## CZGeS (Ama2), -1.5% biaxial strain in the (100) plane
AM05 results
density of states within about 0.4 eV of the Fermi level: 0.327 states/eV per atom

## Si6C5Sn (P3m1), at 0.5 GPa
GFN1-xTB (tight binding) results
density of states within about 0.4 eV of the Fermi level: 0.269 states/eV per atom

## In3AuAl2Sb6 (Pmm2)
TASK results
density of states within about 0.4 eV of the Fermi level: 0.318 states/eV per atom

## WNi2Si3 (Pmc21), -1.5% biaxial strain in the (100) plane
optB88-vdW results
density of states within about 0.4 eV of the Fermi level: 0.234 states/eV per atom

## CaLaPt2Ni6B2 (P6/mmm), -1% biaxial strain in the (0001) plane
DFT (PBEsol) results
density of states within about 0.4 eV of the Fermi level: 0.440 states/eV per atom
energy relative to the unstrained cell: 2.716 meV/atom
mean in-plane stress, positive in tension: -3.328 GPa

## SrCa3Hf4Sb8 (R-3m)
SG4 results
density of states within about 0.4 eV of the Fermi level: 0.265 states/eV per atom

## ZrCd2 (I41/amd), -2.25% biaxial strain in the (001) plane, other dimensions held
r2SCAN meta-GGA results
density of states within about 0.4 eV of the Fermi level: 0.826 states/eV per atom
energy relative to the unstrained cell: 14.74 meV/atom
mean in-plane stress, positive in tension: -4.765 GPa

## Sc6Ru3Zn3BC2 (C2/m)
r2SCAN meta-GGA results
density of states within about 0.4 eV of the Fermi level: 0.309 states/eV per atom

## URuGa5 (P4/mmm)
SOGGA results
density of states within about 0.4 eV of the Fermi level: 0.830 states/eV per atom
largest spin moment on one atom: 1.701 μB

## LaNi2S4 (I41/a), spins alternating (110) planes
DFT (PBEsol) results
density of states within about 0.4 eV of the Fermi level: 0.695 states/eV per atom
spin polarisation near the Fermi level: -12.60 %

## ferrous molybdate (Cmcm)
r2SCAN meta-GGA results
density of states within about 0.4 eV of the Fermi level: 0.212 states/eV per atom
spin polarisation near the Fermi level: -99.72 %
largest spin moment on one atom: 3.623 μB

## Nb5Sn3C (P63/mcm)
MS0 results
density of states within about 0.4 eV of the Fermi level: 0.565 states/eV per atom

## Fe13Ga3 (Amm2), at 5 GPa
r2SCAN meta-GGA results
density of states within about 0.4 eV of the Fermi level: 0.510 states/eV per atom
spin polarisation near the Fermi level: -35.04 %
largest spin moment on one atom: 2.699 μB

## Mo3VS8 (P-6m2), +1.5% biaxial strain in the (0001) plane, other dimensions held
MS-B86bl results
density of states within about 0.4 eV of the Fermi level: 0.109 states/eV per atom
spin polarisation near the Fermi level: -43.45 %
largest spin moment on one atom: 0.994 μB

## Rh2ZnPdBi8 (Cmmm)
BEEF-vdW results
density of states within about 0.4 eV of the Fermi level: 0.433 states/eV per atom

## PbPr2Sc2O7 (I4/mmm), at 6 GPa
r2SCAN-L results
density of states within about 0.4 eV of the Fermi level: 0.658 states/eV per atom
spin polarisation near the Fermi level: 99.90 %
largest spin moment on one atom: 1.846 μB

## Hf2V2SiGe (Fmm2)
r2SCAN meta-GGA results
density of states within about 0.4 eV of the Fermi level: 0.519 states/eV per atom
energy relative to the Cmcm order: -2.615 meV/atom

## In2BPAs2 (Pm)
DFT (PBEsol) results
density of states within about 0.4 eV of the Fermi level: 0.143 states/eV per atom

## GaAl5N5Sb (P3m1)
HSE06 hybrid DFT results
density of states within about 0.4 eV of the Fermi level: 0.070 states/eV per atom

## μ-Nb6Fe7 (R-3m)
r2SCAN+rVV10 results
density of states within about 0.4 eV of the Fermi level: 0.912 states/eV per atom
spin polarisation near the Fermi level: 10.03 %
largest spin moment on one atom: 2.700 μB

## Sn9C7 (P3m1)
rev-vdW-DF2 results
density of states within about 0.4 eV of the Fermi level: 0.288 states/eV per atom

## Ni2AgS4 (P2/m), at 6 GPa
mTASK results
density of states within about 0.4 eV of the Fermi level: 0.290 states/eV per atom

## Hf3NbN4 (Pmmm)
r2SCAN meta-GGA results
density of states within about 0.4 eV of the Fermi level: 0.313 states/eV per atom

## W2Ti2STe7 (P3m1)
vdW-DF3-opt2 results
density of states within about 0.4 eV of the Fermi level: 0.448 states/eV per atom